Calculated properties

When Al4B4N4As3P (P-6m2) (+1.5% biaxial strain in the (0001) plane) is calculated with r2SCAN+D3(BJ)-ATM, the energy relative to the unstrained cell is 11.85 meV/atom and the mean in-plane stress, positive in tension is 7.846 GPa.
When W2MoO9 (Cmmm) (+1% biaxial strain in the (001) plane) is calculated with MACE-MPA-0 (machine-learned potential), the energy relative to the unstrained cell is 3.920 meV/atom and the mean in-plane stress, positive in tension is 3.940 GPa.
We ran DFT (r2SCAN) on LuPtSn (P$\bar{6}$2m, hexagonal) (+3% biaxial strain in the (0001) plane) (remark: doubtful) and found that its energy relative to the unstrained cell is 14.39 meV/atom.
When Ni$_{2}$GeSi (Pmc2$_{1}$, orthorhombic) (+1% biaxial strain in the (010) plane, other dimensions held) is calculated with PET-MAD-S 1.6 (machine-learned potential), the energy relative to the unstrained cell is 2.746 meV/atom and the mean in-plane stress, positive in tension is 3.388 GPa.
When GaAlP2 (P-4m2) (+1.5% uniaxial strain along [001], other dimensions held) is calculated with GFN1-xTB (tight binding), the energy relative to the unstrained cell is 1.574 meV/atom and the uniaxial stress, positive in tension is 1.526 GPa.
When a two-dimensional (2D) nanosheet of BiAsSe$_{2}$Te (-1% biaxial strain in its plane) is calculated with DFT (PBE), the energy relative to the unstrained cell is 1.800 meV/atom and the mean in-plane stress, positive in tension is -0.898 N/m.
When HfMgZn$_{4}$ (Pmma, orthorhombic) (-0.75% biaxial strain in the (001) plane) is calculated with PET-MAD-S 1.6 (machine-learned potential), the energy relative to the unstrained cell is 0.834 meV/atom and the mean in-plane stress, positive in tension is -1.137 GPa.
We ran MACE-MPA-0 (machine-learned potential) on Fe (I4/mmm) (+2% biaxial strain in the (001) plane, other dimensions held) (remark: doubtful) and found that its energy relative to the unstrained cell is 2.035 meV/atom and its mean in-plane stress, positive in tension is 1.123 GPa.
When quartz (silica) (P3$_{2}$21, trigonal) (+2% biaxial strain in the (0001) plane) is calculated with PET-OMAD-S+D3(BJ) (machine-learned potential), the energy relative to the unstrained cell is 2.457 meV/atom and the mean in-plane stress, positive in tension is 1.573 GPa.
When Nb$_{2}$W$_{3}$C$_{2}$N$_{3}$ (P$\bar{6}$m2, hexagonal) (+2% biaxial strain in the (0001) plane) is calculated with DFT (r2SCAN) (remark: doubtful), the energy relative to the unstrained cell is 20.44 meV/atom.
When Fe$_{2}$Pt$_{3}$Pd$_{3}$ (P4mm, tetragonal) (+1.6% biaxial strain in the (001) plane) is calculated with PET-OMat-S (machine-learned potential), the energy relative to the unstrained cell is 4.622 meV/atom and the mean in-plane stress, positive in tension is 3.043 GPa.
When L10 iron platinum (+1.6% biaxial strain in the (001) plane) is calculated with MEAM (force field), the energy relative to the unstrained cell is 3.846 meV/atom and the mean in-plane stress, positive in tension is 2.810 GPa.
When W$_{3}$Mo (P2/m, monoclinic) (-1.6% biaxial strain in the (100) plane) is calculated with PET-OMAD-S (machine-learned potential), the energy relative to the unstrained cell is 11.29 meV/atom and the mean in-plane stress, positive in tension is -7.293 GPa.
We ran MACE-MPA-0 (machine-learned potential) on InAlO$_{3}$ (R3m, rhombohedral) (-2% biaxial strain in the (11-20) plane) and found that its energy relative to the unstrained cell is 7.935 meV/atom and its mean in-plane stress, positive in tension is -5.643 GPa.
We ran r2SCAN+D3(BJ) on zinc telluride (+2% biaxial strain in the (001) plane) and found that its energy relative to the unstrained cell is 4.656 meV/atom and its mean in-plane stress, positive in tension is 1.275 GPa.
We ran MACE-MPA-0 (machine-learned potential) on Ge$_{5}$SnSiC$_{5}$ (Pm, monoclinic) (+1% uniaxial strain along [010]) and found that its energy relative to the unstrained cell is 0.578 meV/atom and its uniaxial stress, positive in tension is 1.244 GPa.
We ran DFT (LDA) on CaMgH$_{4}$ (P2$_{1}$/m, monoclinic) (-2.25% biaxial strain in the (010) plane, other dimensions held) (remark: doubtful: it relaxed to a cell whose proportions differ from the given one's by over 8%) and found that its energy relative to the unstrained cell is 4.029 meV/atom and its mean in-plane stress, positive in tension is -3.003 GPa.
We ran MEAM (force field) on Co$_{3}$Pd (C2/m, monoclinic) (+1.5% biaxial strain in the (001) plane) and found that its energy relative to the unstrained cell is 8.606 meV/atom and its mean in-plane stress, positive in tension is 7.175 GPa.
When Na$_{2}$CoAlO$_{4}$ (C2/m, monoclinic) (-0.8% uniaxial strain along [001]) is calculated with DFT (PBEsol), the energy relative to the unstrained cell is 0.612 meV/atom and the uniaxial stress, positive in tension is -2.369 GPa.
We ran PET-OMat-S (machine-learned potential) on LaAsTe (Pnma) (+2.4% biaxial strain in the (001) plane) and found that its energy relative to the unstrained cell is 11.99 meV/atom and its mean in-plane stress, positive in tension is 2.627 GPa.
We ran DFT (PBEsol) on PbSiGe$_{6}$ (Amm2, orthorhombic) (-0.8% uniaxial strain along [010]) and found that its energy relative to the unstrained cell is 0.420 meV/atom and its uniaxial stress, positive in tension is -0.758 GPa.
We ran SevenNet-0 (machine-learned potential) on a two-dimensional (2D) nanosheet of gallium telluride (+1.5% uniaxial strain along a shortest lattice vector) and found that its energy relative to the unstrained cell is 1.219 meV/atom and its uniaxial stress, positive in tension is 0.675 N/m.
When anatase-type zirconia (-1.5% uniaxial strain along [001]) is calculated with rigid-ion Morse (force field), the energy relative to the unstrained cell is 1.830 meV/atom and the uniaxial stress, positive in tension is -2.733 GPa.
When LaH$_{2}$F (P6/mmm, hexagonal) (-0.8% uniaxial strain along [11-20]) is calculated with WC, the energy relative to the unstrained cell is 0.439 meV/atom and the uniaxial stress, positive in tension is -0.789 GPa.